Calculated properties

At the ωB97X-D3(BJ) level, the gas-phase ligand exchange Co(CH2CHCH2)(CO)3 + SiH2I2 → CoI(CO)3 + SiH2ICH2CHCH2 shows a Co-C distance (reacting bond in the first reactant) of 1.99 Å, a Co-C Mayer bond order (reacting bond in the first reactant) of 1.93, a Hirshfeld charge on the Co in the first reactant of -0.02 e, a Si-I distance (reacting bond in the second reactant) of 2.41 Å, a Si-I Mayer bond order (reacting bond in the second reactant) of 1.18 and a Hirshfeld charge on the Si in the second reactant of 0.24 e.